Simulation summary

According to r2SCAN, eta-Ti3N2 (at p = 10 GPa) has a lowest zone-center optical phonon frequency (negative if imaginary) of 162.9 cm^-1.
At the r²SCAN+rVV10 level, MgAg2SnSe4 [I-42m] shows a harmonic mean of the directional hole effective masses of 0.234 m₀.
At the GW (G0W0@PBE) level, Rb2InBiCl6 [R3] shows a calculated bandgap of 3.85 eV.
At the r2SCAN level, cubic Ni7Cu [Fm-3m, cubic] (lattice parameters set to Ni7Ag values) shows a lowest zone-center optical phonon frequency (negative if imaginary) of 127.4 cm^-1.